| Formula | System | Method | Remark | Quadrupole coupling C_Q of ¹¹⁵In [MHz] |
|---|---|---|---|---|
| InGaZnO4 (amorphous, low density, 5.24 g/cm³) | In atom (bonded to 4 O; 2.85 Å from the defect) at interstitial H (charge -1; as a hydroxyl; nearest metals Zn at 2.5 Å, In at 2.7 Å, In at 2.9 Å, Zn at 3.0 Å and In at 3.4 Å) | HSE06 on r²SCAN geometries | such values missed their lab check, which had only other elements; a learned potential made the glass; the structure isn't a minimum in HSE06; it may ionize in a larger cell; metals trap two of the electrons, and in HSE06 such forms are almost never as stable as charge +1; the sign means little, as η is near 1 | -224 |